Computed values

Task: estimate the r2SCAN+rVV10 result for Ca₃AuSn₃Bi₂ (No. 189).
Answer: average Bader charge of Ca 1.40 e, average Bader charge of Au -1.17 e, average Bader charge of Sn -0.22 e and average Bader charge of Bi -1.18 e

Task: estimate the r2SCAN result for CoPd₈ (No. 139).
Answer: average Bader charge of Co 0.64 e and average Bader charge of Pd -0.08 e

Task: estimate the r2SCAN+rVV10 result for Rb₂AgBr₂Cl₂ (No. 25).
Answer: average Bader charge of Rb 0.86 e, average Bader charge of Ag 0.67 e, average Bader charge of Br -0.54 e and average Bader charge of Cl -0.65 e

Task: estimate the r2SCAN+rVV10 result for BaSr₂As₄ (No. 43).
Answer: average Bader charge of Ba 1.30 e, average Bader charge of Sr 1.42 e and average Bader charge of As -1.04 e

Task: estimate the r2SCAN+rVV10 result for KAuI₂ (No. 166).
Answer: average Bader charge of K 0.83 e, average Bader charge of Au 0.01 e and average Bader charge of I -0.42 e

Task: estimate the r2SCAN+rVV10 result for RbLuPo₂ (No. 166).
Answer: average Bader charge of Rb 0.76 e, average Bader charge of Lu 1.77 e and average Bader charge of Po -1.26 e

Task: estimate the r2SCAN result for BaNiPdSb₂ (No. 119).
Answer: average Bader charge of Ba 1.29 e, average Bader charge of Ni -0.17 e, average Bader charge of Pd -0.59 e and average Bader charge of Sb -0.27 e

Q: What does r2SCAN+rVV10 give for Pb2Zr3S8 (C2/m)?
A: The average Bader charge of Pb is 1.19 e, the average Bader charge of Zr is 2.20 e and the average Bader charge of S is -1.12 e.

Task: estimate the r2SCAN result for ScHfIrPd (F-43m).
Answer: average Bader charge of Sc 1.62 e, average Bader charge of Hf 1.71 e, average Bader charge of Ir -2.14 e and average Bader charge of Pd -1.19 e

Q: What does r2SCAN give for Ca₂Pt₄Ga₃Ge (No. 115)?
A: The average Bader charge of Ca is 1.46 e, the average Bader charge of Pt is -1.19 e, the average Bader charge of Ga is 0.51 e and the average Bader charge of Ge is 0.32 e.

Task: estimate the r2SCAN result for Sr₂Ca (No. 139).
Answer: average Bader charge of Sr 0.43 e and average Bader charge of Ca -0.85 e

Task: estimate the r2SCAN result for BaCa₂Zn₄ (No. 71).
Answer: average Bader charge of Ba 1.16 e, average Bader charge of Ca 1.31 e and average Bader charge of Zn -0.95 e